Simulation summary

Formula & Symmetry & System & Theory & Remark & Result \\
\hline
GaGeAs & R-3m, rhombohedral & - & GGA-PBEsol & - & lowest optical phonon at the zone centre (negative if imaginary) 45.83 cm⁻¹ \\
Zr3CN2 & P-62m, hexagonal & - & r2SCAN meta-GGA & - & density of states within about 0.2 eV of the Fermi level 0.546 states/eV per atom; Drude plasma energy (mean over directions) 4.120 eV; Drude plasma energy (in the basal plane) 3.258 eV; Drude plasma energy (along c) 5.449 eV; resistivity times mean free path, ρλ (mean over directions) 13.21 10⁻¹⁶ Ω m²; resistivity times mean free path, ρλ (in the basal plane) 22.30 10⁻¹⁶ Ω m² \\
A15 Nb3Rh & - & uniaxial [110] strain of +0.5% & GGA-PBEsol & - & density of states within about 0.2 eV of the Fermi level 0.789 states/eV per atom; energy relative to the unstrained cell 0.270 meV/atom; uniaxial stress, positive in tension 1.045 GPa \\
Rb2LiIrI6 & P-3m1 & - & GGA-PBEsol & - & formation energy -1.06 eV/atom \\
cubic BaZrO3 & Pm-3m & - & WC & - & highest zone-centre vibration of the computed cell 801.1 cm⁻¹ \\
ordered Cd0.4Hg0.4Zn0.2Se & R3m, rhombohedral & +2.4% biaxial strain in (10-10), no Poisson relaxation & r²SCAN0 & doubtful: the step to a band edge, which was taken from another method's bands, may not hold here & calculated smallest direct gap 1.295 eV \\
LaAuZnGa2 & I-4m2, tetragonal & same cell size and shape as LaCuZnGa2 & GGA-PBEsol & - & density of states within about 0.2 eV of the Fermi level 0.342 states/eV per atom; Drude plasma energy (mean over directions) 5.593 eV; Drude plasma energy (in the basal plane) 5.351 eV; Drude plasma energy (along c) 6.049 eV; resistivity times mean free path, ρλ (mean over directions) 13.22 10⁻¹⁶ Ω m²; resistivity times mean free path, ρλ (in the basal plane) 14.61 10⁻¹⁶ Ω m² \\
PtNi3Se6 & R3, rhombohedral & - & PBEsol+SOC & - & density of states within about 0.2 eV of the Fermi level 0.567 states/eV per atom \\